formula, space group, case, theory, remark, lattice thermal conductivity at 300 K (with only the defect's mass change) [W/(m K)]
wurtzite AlN, P63mc, "Pt on Al's site, charge -3, Pt relaxed off the site, no free-carrier scattering, 1e20 defects/cm³, averaged over directions", HSE06 (partly with r²SCAN force constants) + T-matrix and Boltzmann transport, the same calculation in r2SCAN missed its lab check on dopants that give free carriers, 119